At the r2SCAN meta-GGA level, Zr2NiAu intermetallic (Amm2) shows an E_f of -0.46 eV/atom.
At the r2SCAN meta-GGA level, Pt6AgIn8 intermetallic (R-3) shows an interband part of Im ε(ω) at a photon energy of 0.5 eV of 46, an interband part of Im ε(ω) at a photon energy of 0.75 eV of 27, an interband part of Im ε(ω) at a photon energy of 1 eV of 19, an interband part of Im ε(ω) at a photon energy of 1.25 eV of 15, an interband part of Im ε(ω) at a photon energy of 1.5 eV of 13 and an interband part of Im ε(ω) at a photon energy of 2 eV of 22.
According to r2SCAN meta-GGA, BaCa(SeO4)2 (R-3) has a me* in the ab plane of 0.57 mₑ and an electron effective mass along the c axis of 0.64 mₑ.
At the r2SCAN+U+rVV10 level, WTeCl9 (P-1) shows a mean W spin moment together with the spin it induces in its surroundings of 1 μB.